Q: What does DFT (r2SCAN) give for CuMg2Pd (P4/mmm)?
A: The electric field gradient (EFG) V_zz at magnesium nuclei is -0.10 ×10²¹ V/m², the η_Q(Mg) is 0.00, the modulus of the magnesium nuclear quadrupole coupling e²Qq/h is 0.465 MHz, the highest NQR transition frequency for Mg is 0.139 MHz, the electric field gradient (EFG) V_zz at palladium nuclei is 1.64 ×10²¹ V/m² and the η_Q(Pd) is 0.00.

Q: What does DFT (r2SCAN) give for Pd6PtZn (P4/mmm)?
A: The electric field gradient (EFG) V_zz at zinc nuclei is -0.77 ×10²¹ V/m², the η_Q(Zn) is 0.00, the modulus of the zinc nuclear quadrupole coupling e²Qq/h is 2.28 MHz and the highest NQR transition frequency for Zn is 0.685 MHz.

Q: What does DFT (r2SCAN) give for zinc tin phosphide (P-4m2)?
A: The electric field gradient (EFG) V_zz at phosphorus nuclei is -6.96 ×10²¹ V/m² and the η_Q(P) is 0.63.

Q: What does DFT (r2SCAN) give for Al3Hf3MnSi2 (P-62m)?
A: The electric field gradient (EFG) V_zz at silicon nuclei is -1.59 ×10²¹ V/m² and the η_Q(Si) is 0.02.